DFT results

| Crystal | Space group | Case | Functional | Remark | Result |
|---|---|---|---|---|---|
| 0°-aligned HfSe2-on-ZrSe2 heterobilayer in the AbC AbC registry | - | sites lettered from the bottom, anions in capitals, strained to a common lattice | LDA | not checked against measurements; rough, as the gap is nearly or fully closed | interlayer gap Δz between the interfacial atomic planes 2.828 Å; dipole potential step (upper vacuum relative to lower vacuum) 63.6 mV; in-plane rigid-layer mode frequency 18.9 cm^-1; rigid-layer breathing mode frequency 35.5 cm^-1 |
| Al(CH3)3F* + MoF4* → Al(CH3)2F* + Mo(CH3)F4* on Mo(110) | - | - | harmonic transition-state theory on RPBE//rev-vdW-DF2 | a pose with a barely broken bond is lower | log₁₀(k_−1/s⁻¹), reverse step, per site with θ = 1 for each reacting adsorbate, T = 300 °C -3.5 |
| substitutional H at the Ni site 0.5 Å below the Ni/Si-terminated NiSi(111) surface | - | axes b < a < c, H sits at the side of the vacancy, whose formation is included | RPBE on rescaled rev-vdW-DF2 geometries | the same calculation in rev-vdW-DF2 missed its lab check on pure metals; metastable, as the impurity lies lower away from the site | substitution energy (H taken from gaseous ½ H2, Ni returned to ferromagnetic solid Ni) 1.46 eV; segregation energy ΔE_seg referenced to a like site 4.0 Å beneath the surface (negative values favour this site) -1.04 eV |
| α-quartz SiO2 | P3221 | B on Si's site next to C on O's site, charge 0, C1 symmetry, local vibrational mode: the 3rd highest of 3, in a phonon gap | r²SCAN | may lie within the host's longitudinal optical band | normalised kinetic energy distribution (KED) weight of the Si atom contributing more to the mode out of 2 nearby 0.23; normalized kinetic energy distribution (KED) weight in the mode for a neighboring O atom 1.36 Å away from the defect's B 0.18; normalized kinetic energy distribution (KED) weight in the mode for a neighboring O atom 1.35 Å away from the defect's B 0.16; squared amplitude of the normalized mass-weighted eigenvector on a nearby Si atom (smaller value of 2 such atoms) 0.15; fractional contribution of the defect's boron atom to the kinetic energy of the mode 0.14; fractional contribution of the defect's carbon atom to the kinetic energy of the mode 0.02 |
| a single Ti adatom on Cu(111) | - | - | transition-state theory on RPBE with r²SCAN+rVV10's prefactor | the same calculation in r2SCAN+rVV10 missed its lab check on barriers; only a scale, as the barrier is under 3 kT | k_hop per path along the easiest direction (T = 25 °C) 1.3e+12 s⁻¹; k_hop per path along the easiest direction (T = 100 °C) 1.4e+12 s⁻¹; k_hop per path along the easiest direction (T = 250 °C) 1.4e+12 s⁻¹; k_hop per path along the easiest direction (T = 400 °C) 1.5e+12 s⁻¹ |
| bare (100) face of TiN | - | (2,4-dimethylpentadienyl)(ethylcyclopentadienyl)ruthenium adsorbed on a full inhibitor layer of butanal (bound by butanal → C4H7O* + ½ H2; 5.6 per nm²), 1.78 nm² cell | r²SCAN+rVV10 | not checked against measurements | molecular ΔE_ads (negative for binding) -0.57 eV |
| Pca2₁ ZrO2 with 6.25% La on cation sites, compensated by vacancies on 1.56% of O sites | - | (001) film at +2% biaxial strain, one quasi-random Zr30La2O63 cell, single domain, axis 1 the long one and 3 along the polarization as counted from fluorite | r²SCAN+rVV10 | not checked against measurements | piezoelectric constant e33 -2.23 C/m²; piezoelectric constant e31 -3.02 C/m²; piezoelectric constant e32 -2.25 C/m²; piezoelectric constant e15 -0.64 C/m²; piezoelectric constant e24 0.48 C/m² |
| the reaction Sc(CH3C(O)CHC(CH2)O)(acac)* → Sc(acac)* + CH3C(O)CHC(CH2)O* on Al/Sc-terminated Al3Sc(111) | - | acac: acetylacetonate | optB88-vdW//rev-vdW-DF2 | the same calculation in rev-vdW-DF2 missed its lab check | activation energy from the adsorbed reactant 2.08 eV |
| rearranged form of bare β-Si3N4(0001), after replacing 2 N by 3 O at 5.3 places per nm² | - | 1.50 nm² cell | r²SCAN+rVV10 | a rebuilt layer, which a real surface needn't reach; the slab may be too thin | average Bader charge, before surface modification, on surface Si atoms that receive 1 added O 3.19 e; mean QTAIM (Bader) atomic charge of surface Si in the modified surface, 1 added O attached 3.25 e; ⟨d(Si–N)⟩ of the intact back bonds before modification for surface Si bonded to 1 of the added O atoms 1.743 Å; mean bond distance from surface Si carrying 1 added O to its back-bonded N neighbors, intact bonds, after modification 1.731 Å |
| W(110) (clean surface) | - | C atom (in C8H22MoN4; bonded to 2 H and N, and to 3 W of the surface; one of 2 alike) of reacted Mo(NMe2)4 (split into C8H22MoN4 (on W) and 2 × H (on W)), coverage 0.88 per nm² | PBEsol ΔSCF on r²SCAN+rVV10 geometries | not checked against measurements; other products may be lower | core-level C 1s binding-energy shift (relative to C bonded to 3 H and N in gaseous Mo(NMe2)4, after adding the adsorbate-free surface's work function) -0.41 eV |
| interfacial W at coincident Ru(0001)/low-quartz SiO2(0001) (O-terminated) | - | one solute atom per 0.82 nm², matched at 13:4 surface cells, rotated by 13.9°, SiO2 strained by -0.9% and -0.9% | r²SCAN | not checked against measurements; an idealized interface, with no sites tried inside the SiO2 | segregation energy at the most stable site, relative to a substitutional site in bulk Ru (negative = favorable segregation) -1.25 eV |
| wurtzite Zn0.67Mg0.33O with 8.33% Be on the cation sublattice | - | stress-free, one quasi-random Zn28Mg16Be4O48 cell | r²SCAN+rVV10 | - | mean in-plane Born effective charge of Zn (plane normal to c) 1.99 e; mean Z*_∥(Zn), parallel to c 2.04 e; mean in-plane Born effective charge of Mg (plane normal to c) 1.90 e; mean Z*_∥(Mg), parallel to c 1.98 e; mean in-plane Born effective charge of Be (plane normal to c) 1.94 e; mean Z*_∥(Be), parallel to c 1.97 e |